Simulation summary

cubic RbNa2Bi (space group Fm-3m)
functional: G0W0 from HSE06, with HSE06's spin-orbit coupling
E_inv (G0W0+SOC, < 0 if inverted): 0.31 eV
calculated G₀W₀ quasiparticle gap at the same point without spin-orbit coupling: 0.92 eV